Relaxed structures from a DFT study of an O vacancy near the interface of SiO2 on 4H-SiC(1-100)

They can include metastable forms and reference structures, such as a clean host or a free molecule. Learned potentials proposed many of the starting structures, and made any amorphous part.

A periodic cell (C160H8O137Si224, charge -2), relaxed in HSE06:
529
Lattice="12.3112 10.0772 0 -12.3112 10.0772 0 -0.1149 0.7693 25.09" pbc="T T T"
Si -4.684 5.164 0.197
Si 4.529 5.279 0.181
C -4.547 7.07 0.215
C 7.77 7.072 0.212
C -7.698 7.191 0.164
C 4.611 7.193 0.169
H -9.269 10.028 0.187
H 3.046 10.025 0.188
Si -4.683 15.243 0.187
Si 4.53 15.354 0.182
Si 1.484 5.295 0.33
C 1.497 7.184 0.26
Si 1.484 15.372 0.331
C 1.496 17.261 0.255
Si -1.558 5.147 0.367
C -1.569 7.038 0.38
Si -1.558 15.222 0.367
C -1.565 17.113 0.379
Si 3.031 2.787 1.129
C -3.155 4.541 1.142
Si -9.248 7.762 1.141
Si -6.142 7.769 1.069
Si 3.065 7.761 1.144
Si 6.172 7.768 1.065
Si -6.21 12.769 1.149
Si 3.034 12.863 1.131
C -3.155 14.619 1.14
C -6.232 14.654 1.059
C 6.079 14.653 1.062
Si -0.011 2.649 1.174
Si -3.12 2.696 1.244
C -0.007 4.536 1.188
C 3.039 4.679 1.196
Si -3.094 7.756 1.215
Si -0.026 7.76 1.194
Si 9.219 7.754 1.213
C -9.261 9.63 1.211
C -0.07 9.639 1.209
C 3.051 9.63 1.212
C -6.138 9.653 1.175
C -3.113 9.652 1.197
C 6.175 9.654 1.178
C 9.198 9.652 1.199
Si -0.009 12.726 1.171
Si -3.121 12.775 1.239
Si 6.103 12.768 1.154
C -0.005 14.613 1.188
C 3.041 14.755 1.196
Si -0.026 17.836 1.196
C -0.071 19.715 1.211
C 1.535 2.087 2.04
Si -7.712 10.281 2.034
Si 4.6 10.279 2.035
C -7.757 12.179 2.01
C 1.538 12.165 2.037
C 4.557 12.179 2.013
C -1.562 2.08 2.086
Si -10.805 10.272 2.054
Si -4.641 10.267 2.103
Si -1.582 10.264 2.108
Si 1.507 10.271 2.053
Si 7.672 10.266 2.105
Si 10.729 10.263 2.111
C -4.674 12.163 2.075
C -1.561 12.158 2.079
C 7.64 12.163 2.081
Si -6.195 5.217 2.884
Si -3.125 5.212 2.926
Si 6.116 5.217 2.88
C -6.157 7.116 2.864
C 3.061 7.139 2.929
C 6.157 7.117 2.863
Si -3.125 15.289 2.924
C 3.062 17.216 2.927
Si -0.023 5.201 2.958
Si 3.052 5.252 2.958
C -3.099 7.107 2.961
C -0.021 7.102 2.951
Si -0.021 15.279 2.958
Si 3.054 15.329 2.958
C -3.095 17.185 2.961
C -0.018 17.179 2.953
Si -1.562 2.704 3.846
Si 1.519 2.708 3.823
C -4.661 4.594 3.809
C -1.578 4.591 3.824
C 1.516 4.597 3.847
C 4.592 4.601 3.81
Si -4.642 7.736 3.822
Si -1.558 7.732 3.845
Si 1.52 7.747 3.831
Si 7.671 7.735 3.822
Si -7.701 7.754 3.792
Si 4.612 7.752 3.792
C -10.804 9.636 3.83
C -7.71 9.642 3.812
C 1.508 9.635 3.827
C 4.604 9.641 3.812
Si -7.736 12.788 3.802
Si -4.655 12.784 3.834
Si -1.562 12.782 3.838
Si 1.523 12.785 3.819
Si 4.579 12.787 3.804
Si 7.66 12.784 3.84
C -4.661 14.672 3.805
C -1.576 14.669 3.82
C 1.52 14.675 3.847
C 4.593 14.678 3.812
Si -1.556 17.809 3.848
Si 1.521 17.825 3.833
C -4.637 9.624 3.855
C -1.568 9.621 3.86
C 7.677 9.624 3.857
C 10.744 9.621 3.864
Si -0.023 0.186 4.732
C -0.022 2.083 4.718
Si -9.257 10.263 4.707
Si -6.182 10.266 4.715
Si -3.101 10.26 4.739
Si -0.023 10.263 4.725
Si 3.056 10.262 4.704
Si 6.132 10.264 4.716
Si 9.211 10.259 4.744
C -9.263 12.159 4.702
C -6.196 12.159 4.689
C -3.104 12.157 4.712
C -0.019 12.16 4.704
C 3.053 12.158 4.7
C 6.12 12.158 4.695
C 9.208 12.157 4.725
Si -4.646 5.227 5.592
Si -1.568 5.226 5.603
Si 1.511 5.227 5.621
Si 4.595 5.227 5.589
C -7.707 7.125 5.576
C -4.638 7.119 5.594
C -1.56 7.116 5.613
C 1.517 7.122 5.609
C 4.605 7.125 5.575
C 7.675 7.119 5.594
Si -4.646 15.303 5.591
Si -1.567 15.304 5.6
Si 1.514 15.306 5.621
Si 4.596 15.306 5.589
C -1.556 17.195 5.615
C 1.52 17.2 5.612
Si -3.094 2.706 6.5
Si -0.027 2.708 6.494
C -3.101 4.595 6.484
C -0.038 4.597 6.499
C 3.055 4.598 6.491
Si -9.246 7.745 6.488
Si -6.172 7.748 6.478
Si -3.098 7.745 6.494
Si -0.025 7.743 6.505
Si 3.065 7.742 6.485
Si 6.14 7.744 6.479
C -9.259 9.633 6.482
C -6.176 9.634 6.482
C -3.092 9.633 6.503
C -0.023 9.631 6.494
C 3.054 9.632 6.477
C 6.139 9.633 6.482
C 9.221 9.634 6.508
Si -9.265 12.785 6.475
Si -6.185 12.783 6.458
Si -3.095 12.785 6.485
Si -0.024 12.787 6.475
Si 3.051 12.784 6.472
Si 6.132 12.782 6.463
C -6.185 14.67 6.463
C -3.098 14.674 6.476
C -0.034 14.677 6.495
C 3.061 14.675 6.495
C 6.127 14.67 6.466
Si -3.097 17.821 6.497
Si -0.023 17.822 6.509
C -0.022 19.71 6.503
C -7.723 12.156 7.321
C -4.642 12.159 7.334
C 1.506 12.159 7.348
C 4.596 12.156 7.324
C -1.552 2.09 7.404
C 1.504 2.083 7.366
Si -10.796 10.266 7.384
Si -7.717 10.264 7.36
Si -4.635 10.267 7.372
Si -1.553 10.269 7.393
Si 1.513 10.264 7.373
Si 4.596 10.26 7.356
Si 7.678 10.263 7.377
Si 10.759 10.268 7.404
C -1.546 12.167 7.372
C 7.671 12.158 7.355
C -6.162 7.119 8.243
C 6.149 7.116 8.24
Si -6.181 15.298 8.24
Si 6.13 15.305 8.236
Si -3.096 5.23 8.266
Si -0.043 5.226 8.286
Si 3.06 5.223 8.282
C -3.096 7.121 8.265
C -0.035 7.119 8.283
C 3.065 7.119 8.265
Si -3.096 15.306 8.262
Si -0.043 15.307 8.281
Si 3.062 15.304 8.283
C -3.092 17.201 8.266
C -0.028 17.2 8.289
C 3.07 17.197 8.27
Si 1.502 2.701 9.143
C -4.649 4.598 9.096
C 1.493 4.591 9.146
Si -7.682 7.739 9.145
Si 1.516 7.744 9.149
Si 4.627 7.727 9.145
C -7.709 9.619 9.122
C -4.624 9.632 9.137
C 1.508 9.632 9.146
C 4.602 9.615 9.115
C 7.688 9.632 9.141
Si -7.714 12.787 9.078
Si -4.639 12.789 9.104
Si 1.496 12.778 9.118
Si 4.602 12.784 9.078
Si 7.672 12.786 9.125
C -4.638 14.677 9.088
C 1.498 14.669 9.142
Si -1.546 2.715 9.199
C -1.579 4.607 9.211
C 4.607 4.596 9.152
Si 7.679 7.742 9.154
Si -4.63 7.753 9.15
Si -1.576 7.751 9.181
C -10.799 9.635 9.16
C -1.546 9.636 9.165
C 10.767 9.64 9.178
Si -1.544 12.793 9.158
C -1.572 14.686 9.2
C 4.617 14.675 9.164
Si -1.574 17.826 9.188
Si 1.523 17.827 9.157
C -9.247 12.134 9.931
C -6.195 12.14 9.918
C 3.061 12.126 9.898
Si -9.239 10.239 10.02
Si 3.066 10.228 10.001
Si -6.172 10.275 9.991
Si -3.087 10.282 10.034
Si 6.134 10.258 9.992
Si 9.224 10.27 10.048
C 6.117 12.145 9.952
C -3.089 12.151 9.951
C 9.204 12.156 10.02
C 0.001 2.102 10.124
Si -0.017 10.273 10.076
C -0.004 12.177 10.086
Si -0.012 20.353 10.094
Si -4.657 5.244 10.844
Si 1.493 5.238 10.918
C -7.632 7.127 10.928
C -4.627 7.146 10.931
C 1.514 7.131 10.918
C 4.664 7.109 10.919
C 7.68 7.13 10.925
Si -4.669 15.297 10.863
Si 1.49 15.318 10.912
C 1.53 17.21 10.93
Si 4.671 5.204 10.984
Si -1.59 5.263 11.02
C -1.604 7.16 10.985
Si -1.592 15.327 11.02
Si 4.659 15.307 10.978
C -1.593 17.227 10.987
Si -9.247 12.792 11.648
Si 3.042 12.779 11.596
C 3.037 4.602 11.737
Si -3.105 12.746 11.718
Si -6.218 12.756 11.674
Si 6.075 12.75 11.705
C 3.044 14.669 11.727
C -3.188 4.566 11.78
Si 3.11 7.698 11.758
Si -6.123 7.844 11.829
Si -0.031 7.767 11.799
Si 6.172 7.78 11.83
C -9.222 9.581 11.799
C 3.078 9.573 11.775
C -6.155 9.717 11.764
C -3.09 9.726 11.83
C 6.141 9.668 11.751
C 9.228 9.688 11.831
Si 9.219 12.762 11.793
C -6.097 14.598 11.79
C -3.172 14.619 11.768
C 6.215 14.626 11.846
Si -0.025 17.843 11.806
Si 3.123 17.788 11.774
C -0.044 4.655 11.921
Si -3.138 7.851 11.866
C -0.013 9.631 11.871
Si -0.01 12.831 11.903
C -0.033 14.727 11.913
Si -3.143 17.882 11.866
C -0.006 19.71 11.885
Si 0.018 2.758 11.955
Si 4.596 10.274 12.637
C 1.619 12.131 12.631
C -7.756 12.193 12.593
C 4.519 12.169 12.575
C 7.61 12.191 12.629
C -4.669 12.274 12.563
C -1.564 2.088 12.713
C 1.661 2.063 12.708
Si -10.724 10.235 12.704
Si 1.576 10.223 12.679
Si -7.703 10.314 12.657
Si 7.651 10.315 12.662
Si -4.651 10.449 12.68
C -1.576 12.169 12.665
Si -1.546 10.306 12.774
Si 10.765 10.29 12.787
O -3.615 4.946 13.132
O 3.245 6.955 13.212
O -3.564 14.797 13.163
O 3.296 17.002 13.219
O -0.095 7.108 13.296
O -0.072 17.173 13.299
O 6.36 7.47 13.449
Si 2.994 15.415 13.432
Si 2.989 5.358 13.451
O -5.919 7.53 13.452
O -3.339 7.588 13.492
Si -5.022 13.994 13.466
Si 7.158 14.523 13.509
O -3.365 17.59 13.481
Si 0.075 5.515 13.608
Si 0.084 15.578 13.605
H -1.645 2.466 13.741
H -1.68 12.581 13.678
O 2.122 12.614 13.91
O 7.318 12.911 13.863
O 2.233 2.525 13.966
H 4.63 9.829 14.043
H -7.673 9.842 14.056
Si 3.76 12.858 14.106
O 1.55 5.261 14.174
O -10.596 9.666 14.212
O 1.735 9.723 14.207
O 7.608 9.686 14.158
O -4.687 9.764 14.169
Si -8.401 12.934 14.181
O 1.571 15.329 14.171
O 4.004 4.481 14.316
Si 7.63 8.05 14.321
Si -4.649 8.144 14.314
O 4.004 14.481 14.303
O 10.804 9.829 14.357
O -1.483 9.852 14.35
O -5.678 5.115 14.844
O -0.936 5.085 14.792
O -5.738 13.889 14.796
O -0.909 15.154 14.794
O 4.179 12.169 15.476
O -7.997 12.264 15.566
O 2.799 7.757 15.748
Si 1.775 9.003 15.658
Si 1.714 19.037 15.659
O 2.74 17.774 15.753
O -4.655 7.846 15.904
O 7.626 7.828 15.906
O 0.239 8.533 15.932
Si -1.116 9.422 15.874
O 0.186 18.573 15.941
Si -1.163 19.48 15.889
O -1.308 3.082 16.433
Si -0.989 4.668 16.354
O -7.259 6.411 16.431
O -1.265 13.159 16.431
Si -0.985 14.752 16.361
Si 6.087 15.243 16.36
O 5.01 6.338 16.567
O -2.352 8.69 16.587
O -2.394 18.762 16.598
O -10.101 10.052 16.748
O 2.271 10.123 16.732
Si -8.363 7.506 16.828
O -0.784 10.689 16.797
O 11.498 10.685 16.791
Si 3.977 7.495 16.872
Si 4.185 12.917 16.912
O 5.474 13.866 16.939
Si -8.069 12.96 17.04
O -4.884 15.268 17.018
O 2.909 3.834 17.051
O 0.418 4.916 17.138
O -2.214 5.425 17.069
O -7.753 9.008 17.093
O 4.594 9.026 17.134
O 2.951 13.942 17.111
O 0.448 15.001 17.128
O -2.182 15.505 17.087
Si 8.467 8.314 17.225
Si -3.802 8.364 17.218
O -4.917 5.288 17.251
Si -0.636 2.027 17.461
Si -0.606 12.109 17.461
O -6.879 13.841 17.541
O 0.899 2.42 17.736
Si -8.798 10.131 17.718
Si 3.566 10.155 17.72
O 0.938 12.503 17.727
Si 1.524 3.918 17.819
Si 1.522 14.008 17.841
Si -6.41 15.465 17.791
O 4.173 11.655 17.919
Si -3.604 15.552 17.895
Si -3.534 5.534 17.991
O -4.541 9.634 17.954
O 7.766 9.617 17.965
O -8.258 11.612 17.96
O 3.13 7.195 18.246
O 3.248 17.128 18.223
O -3.634 7.144 18.311
O -3.659 17.17 18.288
O -1.319 2.138 18.917
O -1.276 12.204 18.919
O -3.465 4.373 19.141
O -3.471 14.413 19.092
O -9.197 9.541 19.182
O 3.128 9.669 19.205
O 1.783 4.337 19.363
O 1.78 14.419 19.384
Si -4.328 10.211 19.488
Si 7.992 10.191 19.491
Si -9.005 7.978 19.55
Si 3.272 8.088 19.574
O -2.761 9.784 19.641
O 9.564 9.788 19.645
O -4.46 11.853 19.787
O 7.87 11.864 19.774
O -7.525 7.758 20.154
O 4.726 7.872 20.222
Si -3.8 13.345 20.27
Si 8.532 13.327 20.301
O -0.666 8.168 20.404
O -0.619 18.254 20.375
Si -1.055 2.176 20.513
O 2.033 7.699 20.513
O -5.334 9.307 20.452
O 6.986 9.327 20.474
Si -1.07 12.252 20.519
O 2.072 17.636 20.479
Si -1.683 9.393 20.768
Si -1.654 19.464 20.754
Si 1.192 4.351 20.857
Si 1.174 14.417 20.878
O 0.168 3.105 21
O 11.513 10.74 21.042
O 0.165 13.165 21.019
O -2.429 2.809 21.083
O 0.392 5.756 21.066
Si 0.583 7.366 21.099
Si -6.229 8.068 21.058
Si 6.071 8.082 21.065
O -0.825 10.739 21.062
O -2.448 12.886 21.058
O 0.36 15.812 21.086
Si 0.597 17.416 21.084
O -5.403 6.679 21.253
O 6.907 6.712 21.286
O -4.537 14.277 21.425
O 7.767 14.265 21.432
O 2.406 4.147 21.952
O -2.675 8.999 21.977
O 9.684 8.987 21.973
O 2.406 14.223 21.956
Si -4.529 5.65 22.164
Si -4.533 15.735 22.151
O -3.095 6.438 22.36
O -3.088 16.512 22.363
O -6.84 8.353 22.524
O 0.598 7.891 22.62
O 5.507 8.377 22.558
O 0.631 17.974 22.59
Si -2.963 7.898 23.084
O -9.378 8.983 23.144
O 2.933 8.972 23.146
Si -2.943 17.969 23.08
Si 2.731 4.513 23.492
Si 2.732 14.588 23.498
Si -7.837 8.934 23.624
Si 4.475 8.939 23.628
O -5.002 5.47 23.722
Si 1.404 8.791 23.665
O -11.551 10.302 23.706
O 0.768 10.304 23.708
O -4.996 15.546 23.719
Si 1.404 18.87 23.661
O 4.08 5.421 23.765
O -7.338 10.493 23.759
O 4.952 10.508 23.774
O 4.084 15.497 23.764
O 1.453 5.425 23.925
O -4.332 8.238 23.932
O 8.01 8.252 23.939
O -1.814 10.95 23.919
O 10.492 10.947 23.919
O -4.66 10.977 23.885
O 7.646 10.982 23.886
O 1.455 15.502 23.925
H -1.623 5.503 24.045
H -1.619 15.575 24.047
O -1.691 8.119 24.068
O -1.665 18.185 24.065
Si -0.331 1.037 24.585
O 2.853 3.27 24.574
Si -0.325 11.116 24.584
Si -6.134 11.194 24.574
Si 6.171 11.196 24.576
Si -3.238 11.286 24.622
Si 9.069 11.283 24.625
O 2.858 13.346 24.576
O -0.094 2.653 24.787
O -0.087 12.732 24.784
O -6.35 12.8 24.764
O 5.965 12.805 24.767
O -3.227 12.904 24.831
O 9.084 12.903 24.835
